{"formula": "cubic Cd₂Ta₂O₇", "sg": "No. 227", "xc": "r2SCAN meta-GGA", "calculated Eg^dir [eV]": 3.08}
{"formula": "rutile MnF2", "sg": "P42/mnm", "xc": "HSE06 hybrid DFT", "calculated Eg^dir [eV]": 4.85, "ρ_calc [g/cm^3]": 3.88, "measured": "band gap 9.0 eV (rutile), density 3.98 g/cm³ (given as specific gravity)"}
{"formula": "AlPS4", "sg": "I-4", "xc": "HSE06 hybrid DFT", "calculated Eg^dir [eV]": 3.73}
{"formula": "orthorhombic NaBeBN₂", "sg": "No. 46", "xc": "HSE06 hybrid DFT", "calculated Eg^dir [eV]": 4.20}
{"formula": "sulvanite Cu3VS4", "sg": "P-43m", "xc": "r2SCAN meta-GGA", "calculated Eg^dir [eV]": 1.53}
{"formula": "Cs6OSe2", "sg": "Fm-3m", "xc": "HSE06+D3", "calculated Eg^dir [eV]": 3.03, "ρ_calc [g/cm^3]": 5.04, "formation energy with respect to competing phases [meV per atom]": -17}
{"formula": "DyCl3", "sg": "Cmcm", "xc": "HSE06 hybrid DFT", "remark": "4f levels left out", "calculated Eg^dir [eV]": 4.96}
{"formula": "monoclinic CaO₂", "sg": "No. 15", "xc": "HSE06 hybrid DFT", "calculated Eg^dir [eV]": 5.91, "ρ_calc [g/cm^3]": 3.13, "formation energy with respect to competing phases [meV per atom]": 15, "measured": "CaO2 (I4/mmm): density 3.23 g/cm³"}
{"formula": "monoclinic Ca₂TiSnO₆", "sg": "No. 14", "xc": "HSE06 hybrid DFT", "calculated Eg^dir [eV]": 4.11}
{"formula": "rhombohedral Tl₃SbS₃", "sg": "No. 160", "xc": "HSE06 hybrid DFT", "calculated Eg^dir [eV]": 1.11, "calculated band gap including spin-orbit coupling [eV]": 0.93, "measured": "band gap 1.48 eV (direct)"}
{"formula": "tetragonal Pb₃O₂(OH)₂", "sg": "No. 114", "xc": "HSE06 hybrid DFT", "calculated Eg^dir [eV]": 3.87, "calculated band gap including spin-orbit coupling [eV]": 3.54}
{"formula": "trigonal AlHSe", "sg": "No. 156", "xc": "HSE06 hybrid DFT", "calculated Eg^dir [eV]": 4.26}
{"formula": "tetragonal Rb₄PdS", "sg": "No. 141", "xc": "HSE06 hybrid DFT", "calculated Eg^dir [eV]": 1.44}
{"formula": "monoclinic ZrS₃", "sg": "No. 11", "xc": "HSE06 hybrid DFT", "calculated Eg^dir [eV]": 2.04, "measured": "smallest direct gap 2.57 eV (ZrSe3 type, single crystal, E perpendicular to b, optical absorption)"}
{"formula": "CuI", "sg": "P-3m1", "xc": "HSE06 hybrid DFT", "calculated Eg^dir [eV]": 2.95, "measured": "CuI (F-43m): band gap 2.95 eV (298 K)"}
{"formula": "rhombohedral NaTlO", "sg": "No. 166", "xc": "HSE06 hybrid DFT", "calculated Eg^dir [eV]": 2.37}
{"formula": "Cs2HgPdBr6", "sg": "I4/mmm", "xc": "rev-vdW-DF2", "calculated Eg^dir [eV]": 0.73}
{"formula": "Na2BeH4", "sg": "P21/m", "xc": "HSE06 hybrid DFT", "calculated Eg^dir [eV]": 6.00}
{"formula": "orthorhombic KNaSe₃", "sg": "No. 36", "xc": "DFT (PBE)", "calculated Eg^dir [eV]": 0.65}
{"formula": "rhombohedral LiNpO₄", "sg": "No. 166", "xc": "HSE06 hybrid DFT", "calculated Eg^dir [eV]": 2.99}
{"formula": "cubic Ba₂ZnMoO₆", "sg": "No. 225", "xc": "r2SCAN meta-GGA", "calculated Eg^dir [eV]": 2.71}
{"formula": "Lu2PtO4", "sg": "Cmce", "xc": "r2SCAN meta-GGA", "calculated Eg^dir [eV]": 1.35}
{"formula": "hexagonal Li₂Th(CN₂)₃", "sg": "No. 193", "xc": "HSE06 hybrid DFT", "calculated Eg^dir [eV]": 4.47}
{"formula": "tetragonal K₂PdH₄", "sg": "No. 139", "xc": "HSE06 hybrid DFT", "calculated Eg^dir [eV]": 3.92}